At the PBE0-D3(BJ) level, the gas-phase reaction V(NtBu)H3 → V(NtBu)H2 + H shows an interatomic distance from vanadium to the hydrogen atom of the leaving ligand in the reactant of 1.640 Å, a total Wiberg-Mayer bond order to the leaving ligand of 0.86, a relaxed force constant of the bond that breaks of 187 N/m, a Bader charge of the leaving ligand in the reactant of -0.42 e and a De (frozen fragment geometries) of 233 kJ mol⁻¹.